We ran rev-vdW-DF2 on CHCHCHC(CH)CHC adsorbed on Rh(111) and found that its d$_{min}$(C–Rh), adsorbate C to surface Rh is 1.96 Å and its longest C–C bond in the adsorbed species is 1.49 Å.